gas-phase reaction SeMe(NiPr2) → SeMe + NiPr2; ωB97M(2)//PBE0-D3(BJ) (remark: not checked against measurements); bond dissociation enthalpy (BDE) at 298 K: 202.5 kJ/mol
amorphous Si3N4 with 4.3 NH2 and 4.3 NH per nm², methoxo(methyl)bis(methylcyclopentadienyl)hafnium adsorbed on a full inhibitor layer of acetylacetone (enol) (bound by Hacac + NH2* → C5H7O2* + NH3; 3.4 per nm²), less one molecule per cell,, 1.16 nm² cell; transition-state theory on ωB97M-V//r²SCAN+rVV10 (remark: not checked against measurements; one patch of a glass that a learned potential made; the slab has a lower form; with estimated vibrations); Arrhenius desorption activation energy of the intact molecule at 250 °C: 0.98 eV; log10 k_des (k_des in s⁻¹) for desorption of the intact molecule at 150 °C: 7.1; log10 k_des (k_des in s⁻¹) for desorption of the intact molecule at 250 °C: 9.3; log10 k_des (k_des in s⁻¹) for desorption of the intact molecule at 350 °C: 10.8
otherwise H-covered Si(001)-2×1, reaction SiHCl3(g) → SiHCl2* + Cl* (dissociative adsorption; SiHCl2 goes to the Sn atom and Cl to the Si atom) at the two atoms of one dimer (bare Si and bare Sn), 2.36 nm² cell; transition-state theory on HSE06-D3(BJ)//r²SCAN+rVV10 with a ωB97M-V cluster correction (remark: r2SCAN+rVV10 missed its lab check on barriers); log10 of the rate in s⁻¹ per unoccupied site for gas-phase reactant at 1 Torr crossing the barrier at 400 °C: 0.2; log10 of the rate in s⁻¹ per unoccupied site for gas-phase reactant at 1 Torr crossing the barrier at 600 °C: 0.4; log10 of the rate in s⁻¹ per unoccupied site for gas-phase reactant at 1 Torr crossing the barrier at 800 °C: 0.6; log10 of the rate in s⁻¹ per unoccupied site for gas-phase reactant at 1 Torr crossing the barrier at 1000 °C: 0.8; common logarithm of the rate constant in s⁻¹ for the adsorbed reactant to cross the barrier at 400 °C: 7.5; common logarithm of the rate constant in s⁻¹ for the adsorbed reactant to cross the barrier at 600 °C: 8.4
a-InGaZnO4 (low density, 5.24 g/cc), Ga atom (with a share of the trapped electrons; neighbours O at 1.91, 1.92 and 1.92 Å; nearest metal Zn at 2.51 Å; 1.6 Å from the defect) at an O vacancy (charge 0; the missing O was bonded to 1 Ga and 3 Zn; nearest metals Ga at 1.6 Å, Zn at 1.7 Å, Zn at 2.5 Å, Zn at 2.6 Å and Zn at 3.7 Å); r2SCAN (remark: a learned potential made the glass); number of s electrons gained within the atom's sphere on introducing the defect: 0.12